First-principles data

| Crystal | Symmetry | System | Functional | Result |
|---|---|---|---|---|
| trigonal Mg₂SrH₆ | P3̄1m, #162 | - | PET-OMat-S+D3(BJ) (machine-learned potential) | volume 12.7 Å³/atom |
| Mg2GaSbN4 | Pmc21 | - | PBEsol | mean electron mass 0.14 m_e |
| Cu2ZnSiSe4 | I-42m | In substituting for Zn, 1 in 4 | PBEsol | substitution energy 1.09 eV |
| rhombohedral SnZn₃Ca₄ | R3̄m, #166 | Ga_Zn defect (8-fold site), sublattice concentration 1/12 | r²SCAN+SOC | substitution energy -0.72 eV |
| tetragonal GaCo₂Fe | P4/mmm, #123 | neutral Fe_Co defect, cell size N_atoms = 32 | PBEsol | mean outward shift of the defect site's first shell of neighbours -0.005 Å; largest shift of a host atom 0.014 Å |
| orthorhombic AgNaN₂O₄ (010) | Fdd2, #43 | 8.3 Å thick film | HSE06 | ionization energy 7.28 eV |
| tetragonal InPt₉TiHf | I4/mmm, #139 | - | PBEsol | density of states within about 0.4 eV of the Fermi level 0.403 states/eV per atom; energy of mixing from Ti2Pt9In and Hf2Pt9In in the P4/mmm structure 5.906 meV/atom |
| trigonal Zn₂LaSrSi₂ (112̄0) | P3̄m1, #164 | 8.4 Å thick film | r2SCAN | mean distance to the nearest neighbour 2.628 Å; distance between the film's outermost nuclei 6.481 Å; shortest distance between two atoms 2.322 Å |